Crystal; Space group; Case; Functional; Remark; Result
gaseous Si(NMe2)3(NEtMe); -; name: tris(dimethylamino)(ethylmethylamino)silane; r2SCAN-D4//ωB97X-D3(BJ); not checked against measurements; "vertical IE 6.85 eV; adiabatic ionization potential 6.85 eV"
HfO2(001) (monoclinic, clean surface); -; ordered monolayer of the thiol C10H5F17S (R-SH → RS* + H*, R = 1H,1H,2H,2H-perfluorodecyl, H* on a surface anion), 2-molecule cell, 2.53 molecules/nm²; rev-vdW-DF2; this kind of calculation missed its lab check; film thickness from the topmost atom of the uncoated substrate to the topmost atom of the monolayer, ignoring hydrogen 10.9 Å
ZrO2 (polar orthorhombic Pca2₁) doped with Y on 6.25% of the cation sublattice and charge-balanced by vacancies on 1.56% of O sites; -; epitaxially strained to the (111) plane of the polar phase at 0% biaxial strain, in its own lowest-energy orientation, single Zr30Y2O63 SQS; r2SCAN+rVV10; not checked against measurements; "smallest of the three pseudocubic lattice parameters 5.078 Å; intermediate-length cell edge in the pseudocubic setting 5.117 Å; largest pseudocubic lattice parameter 5.276 Å"
Si(110), with one H on each top Si atom; -; reaction Si-H* + SiCl4 → Si-SiCl3* + HCl, 1.25 nm² cell, gas at 10 Pa; transition-state theory on optB88-vdW//r2SCAN+rVV10; "r2SCAN+rVV10 missed its lab check on sticking probabilities; with estimated vibrations"; log10 of the forward rate constant from the adsorbed state (s⁻¹) at 250 °C -13.7
amorphous Si3N4 with 4.3 NH2 and 4.3 NH per nm²; -; "reaction N-H* + MoO2Cl2 → N-MoO2Cl* + HCl at a full inhibitor layer of HCOOH (bound by HCOOH + NH2* → CHO2* + NH3; 4.3 per nm²), less one molecule per cell,, 1.16 nm² cell"; rev-vdW-DF2//r2SCAN+rVV10; "not checked against measurements; its edge-sharing tetrahedra may be unusually reactive; one patch of a glass that a learned potential made; the slab has a lower form"; "transition-state energy referenced to the reactants at infinite separation 0.23 eV; barrier height measured from the adsorbed state 1.13 eV; reaction energy before product desorption, relative to the separated reactants -0.50 eV; reaction energy including product desorption, relative to the separated reactants -0.11 eV"
ditantalum silicide; I4/mcm; native silicon interstitial; PBEsol + dilute-defect thermodynamics; "not checked against measurements; a host atom left its site as it relaxed"; effective defect formation energy in the stoichiometric compound at low temperature 5.22 eV
O vacancy with added N near the amorphous SiO2/amorphous InGaZnO4 interface (model 2); -; depth in a-InGaZnO4 = 1.3 Å, relative to interface 2; DFT-r2SCAN; "one site in one model; a lower structure may be missing; includes a wider rearrangement of the stack; not checked against measurements"; "passivation reaction energy referenced to N2 molecules, with the Fermi level at mid-gap of amorphous InGaZnO4 (negative = exothermic) 2.30 eV; energy change on passivation from NH3, evolving 3/2 H2, with the Fermi level at midgap of amorphous InGaZnO4 (exothermic < 0) 3.29 eV"
the aqueous cleavage of the Si-O bond of Si(OSiH3)(OH)2-OSiH3 (a cluster model of SiO2) by HF; -; 4 further explicit waters, etchant at 1 mol/L, associative path; r2SCAN-D4/SMD//B3LYP-D4; "this method missed its lab check; in ωB97M-V/SMD it lies below a neighboring minimum, so is no barrier from that side"; "ΔG(separated reactants → TS2) at 25 °C (H transfer) 37.1 kJ mol⁻¹; relative Gibbs energy of TS3 (Si-O scission, 25 °C, separated reactants = 0) 43.3 kJ mol⁻¹"
zinc blende AlN with Ca on 12.5% of the cation sites and Zr on 12.5% of the cation sites; -; stress-free, one quasi-random Al36Ca6Zr6N48 cell; DFT-PBEsol; the same calculation in HSE06 missed its lab check; theoretical band gap (counting any defect levels) 1.7 eV
interstitial hydrogen in amorphous indium gallium zinc oxide (In:Ga:Zn = 1:3:2); -; realization no. 2 of the 168-atom cell; DD-PBE0; "a learned potential made the glass; the activation energy is too high, to judge by measurements"; migration energy for long-range transport measured from the global-minimum site, charge state +1 1.39 eV
gaseous NbO(NH2); -; name: amidooxoniobium; ωB97M-V//ωB97X-D3(BJ); not checked against measurements; "vertical IE 7.06 eV; adiabatic ionization potential 6.83 eV"
cubic tantalum carbide; -; structure optimized with r2SCAN; DFT-PBEsol; -; average Fermi velocity 9.64 ×10⁵ m/s
amorphous SiO2 with 4.1 OH per nm²; -; reaction OH* + pyrrole → NC4H4* + H2O, 1.45 nm² cell; HSE06-D3(BJ)//r2SCAN+rVV10; "not checked against measurements; one patch of a glass that a learned potential made; the slab has a lower form"; "reaction energy before product desorption, relative to the separated reactants 0.46 eV; reaction energy including product desorption, relative to the separated reactants 0.53 eV; product desorption energy 0.07 eV"
the gas-phase reaction AlCl3 + HF → AlFCl2 + HCl; -; -; r2SCAN-D4//PBE0-D3(BJ); -; molar enthalpy of reaction, Δ_rH_m, at 298 K -24.6 kJ mol⁻¹
otherwise H-covered germanium(001)-2×1, strained by −3.0% in-plane; -; reaction B2H6(g) → BH3* + BH3(g) (dissociative adsorption) at the two atoms of one dimer (bare Ge and bare Ge), surface supercell of 2.41 nm²; r2SCAN+rVV10; -; bond distance of the new B-Ge bond in the product state 2.20 Å
w-aluminum nitride; -; hydrogen at an interstitial site next to substitutional boron on the aluminum site, charge +1, Cs symmetry, local vibrational mode: the highest of 3, mainly a stretch of N-H; PBEsol at r2SCAN's lattice; -; harmonic frequency ω 3405 1/cm
cyclo[CCCH2CH2CH(O)CHCH2CH2]_ads → cyclo[CCCH2CH2CCH(O)CH2CH2]_ads + H_ads at the iridium (211) surface; -; -; harmonic transition-state theory on RPBE//rev-vdW-DF2; -; "log10(k_f/s⁻¹) at 200 °C 0.5; log10(k_f/s⁻¹) at 300 °C 2.7; log10(k_f/s⁻¹) at 400 °C 4.2; log10 k_b (s⁻¹ per site, unit coverages) at 300 °C 5.5"
V_O with 2 added H near the a-Al2O3/a-InGaZn4O7 interface; -; depth in a-InGaZn4O7 = 2.2 Å, relative to interface 1; HISS; "one site in one model; shallow levels aren't counted; the passivant doesn't stay bonded at the defect; includes a wider rearrangement of the stack"; "stable charge state q at E_F = E_V (amorphous InGaZn4O7) 4 e; equilibrium defect charge in the n-type limit, E_F = E_C of amorphous InGaZn4O7 0.00 e"
interstitial N at the coincidence interface of NiAl(110) with Ru(0001); -; one solute atom per 0.93 nm², matched at 8:15 surface cells, rotated by 30°, Ru strained by -0.2% and -2.2%; DFT-r2SCAN; "not checked against measurements; an idealized interface, with no sites tried inside the Ru; the conductor would break within itself first"; free-surface segregation energy from an interstitial site in bulk NiAl (negative if bound) (solute on the Ru fracture surface) -2.52 eV
Ru(10-15) with adsorbed SiH3; -; -; RPBE//rev-vdW-DF2; "the same calculation in rev-vdW-DF2 missed its lab check; some starts fell apart, so it may be short-lived"; formation energy (reference species: SiH4(g), H2(g)) -1.87 eV
gas-phase dissociative electron attachment e⁻ + SiH2(OMe2) → SiH(OMe2)⁻ (as loosely held pieces) + H; -; -; CCSD(T)//ωB97X-D3(BJ); not checked against measurements; thermochemical threshold E_th(0 K) 2.63 eV
Cl-terminated Si(001)-(2×1) with one subsurface Ge atom directly below the reaction site; -; reaction SiCl2(g) + Cl* → SiCl3* (insertion in a surface bond) at a surface Si atom, surface supercell of 2.36 nm²; r2SCAN+rVV10; -; "d(Si–Si) at the TS (bond formed) 2.74 Å; transition-state interatomic distance of the Si–Cl bond made in the reaction 2.49 Å; R(Si-Cl) in the transition-state geometry, bond broken 2.22 Å; lower bound on the size of the imaginary frequency along the reaction coordinate at the TS 87 1/cm"
[GeF4(OH)2]²⁻ dianion in the aqueous phase; -; singlet octahedral complex; B3LYP-D4/C-PCM with no outer waters; -; "O–H distance for the bond involving the most positive hydrogen atom 0.968 Å; zero point energy E_ZP 91.3 kJ mol⁻¹; coordination number of Ge 6"
tetragonal (P42/nmc) HfO2 with Ca on 3.12% of the cation sites and compensating vacancies on 1.56% of the O sites; -; clamped to the polar phase's (111) plane at +2% biaxial strain, in its own lowest orientation, one quasi-random Hf31CaO63 cell; r2SCAN+rVV10; "not checked against measurements; the tetragonal cell is distorted, and is tetragonal only on average"; theoretical band gap (counting any defect levels) 4.6 eV